Computed values

gas-phase DEA channel ScCl3(C2H4) + e⁻ → ScCl3⁻ + C2H4; r2SCAN-D4//ωB97X-D3(BJ) (remark: not checked against measurements); thermodynamic threshold (T = 0 K) -0.99 eV
β-Ga2O3 [C2/m], F on O's site, threefold (two octahedral Ga neighbors) O site, charge +1, no free-carrier scattering, 1e20 defects/cm³; HSE06 (partly with r2SCAN force constants) + T-matrix and Boltzmann transport (remark: the same calculation in r2SCAN missed its lab check on dopants that give free carriers; the longest shear waves are probably too slow); mean rate of pure mass-difference scattering of phonons by defects at 1 THz 0.00014 ns⁻¹